crystal  method  remark  enthalpy barrier at 298 K with respect to the free reactants on the singlet potential energy surface [kJ mol⁻¹]
vapor-phase protolysis WO2Cl2 + CH3CH(CH3)OH -> WO2(CH3CH(CH3)O)Cl + HCl  r2SCAN-D4//ωB97X-D3(BJ)  the same calculation in ωB97M-V missed its lab check on activation energies  -1.7